Computed values

PBE run on Al2BAs3 [P3m1], (11-20) surface, 7.7 Å film finished: average nearest-neighbor distance ⟨dNN⟩ = 2.260 angstrom, film thickness measured between the outermost atomic centers = 6.678 angstrom, minimum atomic pair distance r_min = 2.057 angstrom
LDA run on C11b niobium disilicide, (001) surface, 16.3 Å film finished: average nearest-neighbor distance ⟨dNN⟩ = 2.575 angstrom, film thickness measured between the outermost atomic centers = 14.36 angstrom, minimum atomic pair distance r_min = 2.494 angstrom
LDA run on Co3NiSi2 [P21/m], (010) surface, 7.3 Å film finished: average nearest-neighbor distance ⟨dNN⟩ = 2.256 angstrom, film thickness measured between the outermost atomic centers = 5.637 angstrom, minimum atomic pair distance r_min = 2.229 angstrom
PBE run on ZrTiGe2Si2 [F222, no. 22], (110) surface, 4.4 Å film finished: average nearest-neighbor distance ⟨dNN⟩ = 2.554 angstrom, film thickness measured between the outermost atomic centers = 3.315 angstrom, minimum atomic pair distance r_min = 2.492 angstrom
PBEsol run on epsilon-tantalum(III) nitride [P-62m, no. 189], (10-10) surface, 12.0 Å film finished: average nearest-neighbor distance ⟨dNN⟩ = 2.072 angstrom, film thickness measured between the outermost atomic centers = 10.11 angstrom, minimum atomic pair distance r_min = 2.034 angstrom
LDA run on Sc2VN3 [P-3m1, no. 164], (10-10) surface, 10.5 Å film finished: average nearest-neighbor distance ⟨dNN⟩ = 2.031 angstrom, film thickness measured between the outermost atomic centers = 9.386 angstrom, minimum atomic pair distance r_min = 1.830 angstrom
PBEsol run on Rh (elemental rhodium), film with its surfaces parallel to the (110) planes, about 13 Å thick, with Ru for the outermost Rh finished: average nearest-neighbor distance ⟨dNN⟩ = 2.590 angstrom, out-of-plane distance between the outermost atoms = 11.75 angstrom, substituent–host nearest-neighbor distance in the film = 2.548 angstrom
PBE run on ordered In0.5Ga0.5Sb [P3m1, no. 156], (11-20) surface, 6.8 Å film finished: average nearest-neighbor distance ⟨dNN⟩ = 2.729 angstrom, film thickness measured between the outermost atomic centers = 5.185 angstrom, minimum atomic pair distance r_min = 2.660 angstrom
PBEsol run on In2Ga2AlAs5 [Imm2, no. 44], (100) surface, 6.2 Å film finished: average nearest-neighbor distance ⟨dNN⟩ = 2.502 angstrom, film thickness measured between the outermost atomic centers = 4.731 angstrom, minimum atomic pair distance r_min = 2.454 angstrom
PBE+D3(BJ) run on ordered In0.5Ga0.5Se [R3m, no. 160], 2D sheet, 3 layers finished: average nearest-neighbor distance ⟨dNN⟩ = 2.574 angstrom, out-of-plane distance between the outermost atoms = 21.35 angstrom, average interlayer spacing = 8.118 angstrom
PBE+D3(BJ) run on ordered GaSe0.5S0.5 [P3m1, no. 156], 2D sheet, 1 layer finished: average nearest-neighbor distance ⟨dNN⟩ = 2.411 angstrom, out-of-plane distance between the outermost atoms = 4.727 angstrom, unit-cell edge length a = 3.680 angstrom
PBEsol run on Co2GaAl2 [P3m1], (11-20) surface, 6.0 Å film finished: average nearest-neighbor distance ⟨dNN⟩ = 2.376 angstrom, film thickness measured between the outermost atomic centers = 4.063 angstrom, minimum atomic pair distance r_min = 2.317 angstrom
PBE run on rock-salt yttrium monoarsenide, (001) surface, 8.7 Å film finished: average nearest-neighbor distance ⟨dNN⟩ = 2.865 angstrom, film thickness measured between the outermost atomic centers = 5.945 angstrom, minimum atomic pair distance r_min = 2.813 angstrom
PBE run on Cu2InAlSe4 [P-3m1, no. 164], (11-20) surface, 9.9 Å film finished: average nearest-neighbor distance ⟨dNN⟩ = 2.411 angstrom, film thickness measured between the outermost atomic centers = 8.424 angstrom, minimum atomic pair distance r_min = 2.309 angstrom
PBE+D3(BJ) run on HfTiS2Se2 [Pm, no. 6], 2D sheet, 1 layer finished: average nearest-neighbor distance ⟨dNN⟩ = 2.497 angstrom, out-of-plane distance between the outermost atoms = 3.201 angstrom, unit-cell edge length a = 3.562 angstrom, b = 6.164 angstrom
PBE+D3(BJ) run on NbS2 [P-3m1], sheet, 3 layers finished: average nearest-neighbor distance ⟨dNN⟩ = 2.468 angstrom, out-of-plane distance between the outermost atoms = 14.60 angstrom, average interlayer spacing = 5.741 angstrom
PBE run on orthorhombic iridium monosilicide, (100) surface, 16.7 Å film finished: average nearest-neighbor distance ⟨dNN⟩ = 2.403 angstrom, film thickness measured between the outermost atomic centers = 15.61 angstrom, minimum atomic pair distance r_min = 2.363 angstrom
PBEsol run on tetragonal germanium(IV) oxide, (001) surface, 4.3 Å film finished: average nearest-neighbor distance ⟨dNN⟩ = 1.800 angstrom, film thickness measured between the outermost atomic centers = 3.219 angstrom, minimum atomic pair distance r_min = 1.784 angstrom
PBEsol run on MnCoPtNi [Pmm2, no. 25], (110) surface, 4.3 Å film finished: average nearest-neighbor distance ⟨dNN⟩ = 2.428 angstrom, film thickness measured between the outermost atomic centers = 2.295 angstrom, minimum atomic pair distance r_min = 2.354 angstrom
PBE run on ordered GaP0.5Sb0.5 [P3m1, no. 156], (11-20) surface, 8.3 Å film finished: average nearest-neighbor distance ⟨dNN⟩ = 2.435 angstrom, film thickness measured between the outermost atomic centers = 7.252 angstrom, minimum atomic pair distance r_min = 2.332 angstrom
PBEsol run on brookite (titanium(IV) oxide), (010) surface, 13.8 Å film finished: average nearest-neighbor distance ⟨dNN⟩ = 1.865 angstrom, film thickness measured between the outermost atomic centers = 13.38 angstrom, minimum atomic pair distance r_min = 1.783 angstrom
PBEsol run on NiWO4 [P2/c], (001) surface, 9.8 Å film (remark: not the ground state) finished: average nearest-neighbor distance ⟨dNN⟩ = 1.847 angstrom, film thickness measured between the outermost atomic centers = 9.036 angstrom, minimum atomic pair distance r_min = 1.768 angstrom
PBE run on A7 elemental antimony, (11-20) surface, 6.6 Å film finished: average nearest-neighbor distance ⟨dNN⟩ = 2.801 angstrom, film thickness measured between the outermost atomic centers = 4.093 angstrom, minimum atomic pair distance r_min = 2.695 angstrom
PBE+D3(BJ) run on ZrMo2S6 [Cm, no. 8], 2D sheet, 2 layers finished: average nearest-neighbor distance ⟨dNN⟩ = 2.423 angstrom, out-of-plane distance between the outermost atoms = 8.967 angstrom, average interlayer spacing = 5.870 angstrom
PBE run on ordered Zr0.5Ti0.5Si [Pmc21, no. 26], (010) surface, 10.4 Å film finished: average nearest-neighbor distance ⟨dNN⟩ = 2.527 angstrom, film thickness measured between the outermost atomic centers = 9.336 angstrom, minimum atomic pair distance r_min = 2.391 angstrom
PBE+D3(BJ) run on WMo3S8 [Cm], sheet, 2 layers finished: average nearest-neighbor distance ⟨dNN⟩ = 2.402 angstrom, out-of-plane distance between the outermost atoms = 9.179 angstrom, average interlayer spacing = 6.035 angstrom
LDA run on Co2Pd [P-3m1, no. 164], (11-20) surface, 3.8 Å film finished: average nearest-neighbor distance ⟨dNN⟩ = 2.349 angstrom, film thickness measured between the outermost atomic centers = 2.692 angstrom, minimum atomic pair distance r_min = 2.197 angstrom
PBEsol run on Hf2Zr2Se3S5, 2D sheet finished: average nearest-neighbor distance ⟨dNN⟩ = 2.558 angstrom, out-of-plane distance between the outermost atoms = 3.241 angstrom, unit-cell edge length a = 7.311 angstrom, b = 12.65 angstrom, average distance between Se and its 3 nearest neighbours = 2.664 angstrom, average distance between S and its 3 nearest neighbours = 2.539 angstrom
r2SCAN run on ordered CdS0.2Se0.8 [Imm2, no. 44], (100) surface, 4.3 Å film finished: average nearest-neighbor distance ⟨dNN⟩ = 2.534 angstrom, film thickness measured between the outermost atomic centers = 2.744 angstrom, minimum atomic pair distance r_min = 2.460 angstrom
PBEsol run on Zr (zirconium) [Fm-3m, no. 225], (111) surface, 5.1 Å film finished: average nearest-neighbor distance ⟨dNN⟩ = 2.955 angstrom, film thickness measured between the outermost atomic centers = 2.326 angstrom, minimum atomic pair distance r_min = 2.955 angstrom
PBEsol run on ordered Hf0.5Ti0.5Si2 [F222, no. 22], (110) surface, 4.2 Å film finished: average nearest-neighbor distance ⟨dNN⟩ = 2.455 angstrom, film thickness measured between the outermost atomic centers = 3.031 angstrom, minimum atomic pair distance r_min = 2.389 angstrom
PBE run on PtNiGeSi [P4mm], (110) surface, 4.8 Å film finished: average nearest-neighbor distance ⟨dNN⟩ = 2.440 angstrom, film thickness measured between the outermost atomic centers = 2.619 angstrom, minimum atomic pair distance r_min = 2.406 angstrom